First-principles data

formula; space group; theory; remark; result
monoclinic Ti2Sc2O7; C2/m, no. 12; r²SCAN with spin–orbit coupling; -; "valence-band spin splitting 0.00 meV; valence-band spin-splitting constant 0.00 eV Å; conduction band spin-splitting energy 0.00 meV; conduction band spin splitting parameter αc 0.00 eV Å"
triclinic RbSCl3; P-1, no. 2; r²SCAN+rVV10; -; calculated smallest direct gap 2.47 eV
NiRhCuZn; F-43m; DFT (r2SCAN); metallic, and in good metals electrons carry most of the heat; "K/G 3.45; speed of sound (longitudinal) 5.15 km s⁻¹; vt 2.35 km s⁻¹; average speed of sound 2.65 km s⁻¹; Debye temperature (ΘD) 343 K; κL,min 1.0 W/(m K)"
monoclinic SnPb2Cl8; C2/m, no. 12; hybrid DFT (HSE06); -; calculated band gap 3.45 eV